Computed values

* Tl2CuNiCl6 [P4/mmm]: DFT (r2SCAN) cell volume per atom 22.7 A^3/atom
* Ti2S2F [I4/mmm]: DFT-PBE calculated energy gap 0.00 eV
* Mn2CrO4 [C2/c]: r2SCAN+U ρ 4.88 g/cm^3, ΔE vs. competing phases 12 meV/atom
* TiF3 [P63/mcm]: r2SCAN+rVV10 total magnetic moment per atom 0.00 μB per atom
* Chevrel-phase TlMo6S8: DFT (r2SCAN) cell volume per atom 19.6 A^3/atom
* Li3LuBi2 [P-3m1]: hybrid DFT (HSE06) calculated energy gap 0.11 eV
* NaCaYF6 [P-6]: DFT (r2SCAN) cell volume per atom 12.1 A^3/atom
* NiFe2F6 [C2/m]: r2SCAN+U ρ 4.24 g/cm^3, ΔE vs. competing phases 48 meV/atom
* V4Ru2N [Fd-3m]: DFT-PBEsol cell volume per atom 12.1 A^3/atom
* Ba3Tb2O5Cl2 [I4/mmm]: r2SCAN+rVV10 (remark: 4f moments left out) total magnetic moment per atom 0.00 μB per atom
* PrSiB3 [Cmmm]: DFT-PBE (remark: 4f moments left out) total magnetic moment per atom 0.00 μB per atom
* Pd6Si2P [P-62m]: DFT (r2SCAN) cell volume per atom 14.1 A^3/atom